At the r2SCAN molecular dynamics level, the recoil ejection of SiCl from the surface of slab of Si(100)-(2×1) with each dimer atom capped by one H and 1.7 caps per nm² subsequently exchanged for Cl (kick along the outward normal to the group SiCl as a whole, which has 3 Si-Si bonds to the surface and whose Si lies 1.95 Å below the highest atom, 1.18 nm² cell at 0 K, one trajectory after a recoil of 10.16 eV) shows a magnetic moment enclosed by the atom-centred spheres of the SiCl at a simulation time of 115.71 fs of 0.15 Bohr magnetons and a magnetic moment enclosed by the atom-centred spheres of the SiCl at a simulation time of 150.91 fs of 0.27 Bohr magnetons.